Computed values

crystal, space group, system, method, result
In3GaAl2P2As4, P1, -, PET-MAD-S 1.6 (machine-learned potential), bulk elastic modulus 64 GPa
Zn4SSe2Te, Pmm2, "As atom occupying a Te lattice site, 1 out of 4", GGA-PBEsol, a-axis length 3.988 angstrom; b-axis length 3.945 angstrom; c-axis length 11.44 angstrom; mean dopant-site bond length (CN = 4) 2.407 angstrom; relative variation of the volume per atom -1.835 %
TaNbCoAl, F-43m, "Mn atom occupying a Nb lattice site, 1 out of 8", PET-OMat-S (machine-learned potential), substitution energy E_sub -1.84 eV
NaCuSe, P4/nmm, "(100) surface plane, 8.1 Å thick", GGA-PBEsol, CBM depth below vacuum 3.18 eV